First-principles data

r2SCAN run on TaVN (Cm, no. 8) finished: E_f = -1.02 eV per atom
PBEsol run on Ba₂Li₂HfS₅ (C2/m, no. 12) finished: a-axis length = 13.47 Å, lattice parameter b = 3.957 Å, length of lattice vector c = 9.611 Å, D_calc = 4.638 g/cm³, average distance from each atom to its closest neighbor = 2.527 Å, mean interatomic distance between lithium and its 4 nearest neighbouring atoms = 2.389 Å